Calculated properties

B diffusion along the Σ19 (116)[1-10] symmetric tilt grain boundary in bcc Mo by RPBE (remark: the same calculation in r2SCAN missed its lab check) -> energy of the segregated solute minus that at its most stable site in bulk Mo -3.10 eV
amorphous In-Ga-Zn oxide (In:Ga:Zn = 4:1:1), O atom (bonded to 2 In and 2 Ga; 2.88 Å from the defect) at interstitial H (charge -1; as a hydroxyl; nearest metals Zn at 2.4 Å, In at 2.7 Å, In at 3.1 Å, Ga at 3.1 Å and Ga at 3.2 Å) by DFT-r2SCAN (remark: not checked against measurements; a learned potential made the glass; it may ionize in a larger cell; metals trap two of the electrons, and in HSE06 such forms are almost never as stable as charge +1; includes a lasting rearrangement of the glass; without the cell's charged background, about 0.2 eV higher per unit of positive charge; with the core hole its sign may differ) -> initial-state contribution to the O 1s binding energy shift from the average over O atoms in the defect-free film -0.22 eV, initial-state oxygen 1s core-electron binding energy minus that of the same atom without the defect -0.06 eV
Ge(100)-(2×1), with one SH and one H on each dimer, and every SH on the same side of the row, band of the Ge-S stretch of SH bonded to Ge (4 modes per cell), 1.3 nm² cell by DFT-PBEsol (remark: not checked against measurements; rough, from few k-points) -> IIR per cell (in-plane, x + y) 83 km/mol
RuOF4 on CO-precovered Ru(0001) (7.9 CO/nm²), 1.02 nm² of surface per periodic cell by optB88-vdW//rev-vdW-DF2 (remark: the same calculation in rev-vdW-DF2 missed its lab check on clean surfaces) -> adsorption energy E_ads (negative = bound) -3.87 eV, shift in adsorption energy vs. the clean surface (positive if weaker) 0.82 eV
amorphous InGaZnO4 with a low mass density of 5.24 g cm⁻³, O atom (neighbours Ga at 1.84 Å (which has 4 O), Ga at 1.97 Å (5 O), Zn at 2.03 Å (5 O), In at 2.64 Å (5 O); 2.25 Å from the defect) at an O vacancy (charge +2; the missing O was bonded to 1 In and 2 Ga; nearest metals Ga at 2.0 Å, In at 2.6 Å, Zn at 2.8 Å, Ga at 2.8 Å and Ga at 3.2 Å) by HSE06 ΔSCF on r2SCAN geometries (remark: not checked against measurements; a learned potential made the glass; includes a lasting rearrangement of the glass; without the cell's charged background, about 0.2 eV higher per unit of positive charge) -> ΔBE(O 1s) relative to the O mean in the defect-free film -0.17 eV
unfunctionalized RuAl(110), ordered monolayer of the phosphonic acid C8H19O3P (R-PO(OH)2 → RPO3H* + ½ H2, R = octyl), coverage 3.99 molecules nm⁻², 1 per surface cell by optB88-vdW on rev-vdW-DF2 geometries (remark: not checked against measurements; r2SCAN+rVV10's magnetism here may be an artefact; noisy by about 0.05 eV) -> work function of the unfunctionalized surface 4.91 eV
densified a-SiO2 with one extra Ni atom, q = -1, ensemble mean over amorphous models, lowest-energy site in each by DFT-r2SCAN (remark: the glass is a bond-switching model) -> Bader partial charge of nickel 0.26 e, total spin magnetic moment 1 Bohr magnetons
α-cristobalite SiO2(101) surface with 4.9 single silanol groups per nm², W atom (in F4H3N2W; bonded to 4 F and 2 N, and to O of the surface) of the adsorbed product of the step O-WF5* + N2H4 → O-WF4(NHNH2)* + HF (earlier: WF6 binds at O-H and loses F as HF), surface coverage 0.61 nm⁻² by r2SCAN ΔSCF on r2SCAN+rVV10 geometries (remark: not checked against measurements; the product may have lower forms; less sure for a transition metal in a compound) -> ΔBE_initial(W 4f7/2) vs. W bonded to 6 F in WF6(g) -1.87 eV
the reaction Co(CO)4(g) + 6 SiH2Cl2(g) → CoSi2(s) + 4 SiHCl3(g) + 4 CO(g) + 4 H2(g) by r2SCAN+rVV10//rev-vdW-DF2 (remark: this method missed its lab check, putting depositions too far uphill) -> E_elec(products) − E_elec(reactants) 0.66 eV, ΔG_rxn (200 °C, each gas at 1 bar) -2.22 eV, ΔG_rxn (300 °C, each gas at 1 bar) -2.75 eV, ΔG_rxn (400 °C, each gas at 1 bar) -3.28 eV
CdTe [F-43m], interstitial Na at the Te core of the 30° Shockley partial, Burgers vector 1/6⟨112⟩, line along ⟨110⟩, glide plane (111), lowest core structure found, one defect per 18.5 Å of line by HSE06 on r2SCAN geometries (remark: not checked against measurements) -> thermodynamically stable defect charge state at the core, EF at 57% of the band gap above the VBM 1 e, equilibrium charge state q in the bulk for EF = E_VBM + 57% of Eg 1 e
Si2N2O [Cmc21], B on Si's site next to N on O's site, charge +2, C1 symmetry, atom: the defect's N, with 1 N and 1 B as neighbours by DFT-r2SCAN (remark: the ground state's spin is unsure) -> largest eigenvalue of the on-site force-constant matrix (all other atoms held fixed) 55.1 eV/Å², second-largest eigenvalue of the single-atom Hessian (all other atoms frozen) 23.3 eV/Å², lowest eigenvalue of the single-atom Hessian (all other atoms frozen) 10.9 eV/Å²
amorphous In-Ga-Zn-O (In:Ga:Zn = 2:1:3), Zn atom (bonded to 4 O at 1.85 to 2.35 Å), non-defective cell, melt-quench realization 7 by r2SCAN with semicore states (remark: such values missed their lab check; a learned potential made the glass) -> ⁶⁷Zn quadrupolar coupling constant C_Q 50.8 MHz